Simulation summary

AgO₂Rb₅Te (P4/mmm) was studied in GW (G₀W₀@HSE06), where its calculated band gap equals 2.9 eV.

LaAlSi2 (P-3m1) was studied in HISS, where its calculated band gap equals 0.0 eV.

SO₃ (sulfur trioxide) (P2₁/c) (+2% uniaxial strain along [001], other dimensions held) was studied in HSE06+D3(BJ), where its calculated band gap equals 7.5 eV.

Hf₂InMo (P4/mmm) was studied in HSE06 hybrid DFT, where its calculated band gap equals 0.0 eV.

Within rev-vdW-DF2, NbS₂ (niobium disulfide) (P6̄m2) (+1.5% shear strain between [11-20] and [1-100]) is found to have a calculated band gap of 0.0 eV. When unstrained NbS2 (2H, P63/mmc) is measured, the band gap is 0 eV (a metal, no gap).

Within OFR2, Ta₃Ti₂W₃ (Immm) (+1.6% uniaxial strain along [001], other dimensions held) is found to have a calculated band gap of 0.0 eV.

Bi3NbO7 (C2221) was studied in TM, where its calculated band gap equals 2.0 eV.

Within HSE06 hybrid DFT, Ag₄O₅W (I4/m) (-1% biaxial strain in the (001) plane) is found to have a calculated band gap of 0.7 eV.